Computed values

Ni<sub>5</sub>Cu (P-6m2, No. 187) (under biaxial strain of +1.5% in the (0001) plane) was studied in SevenNet-l3i5 (machine-learned potential), where its volume equals 11.1 Å³/atom.

FeCo<sub>2</sub>Ni (P4/mmm, No. 123) was studied in PBEsol, where its elastic constant C12 equals 196.5 GPa, its elastic constant C13 equals 190.4 GPa, its elastic constant C33 equals 300.7 GPa, its elastic constant C44 equals 168.5 GPa, its largest spin moment on one atom equals 2.602 μB and its Poisson's ratio (Hill average) equals 0.299.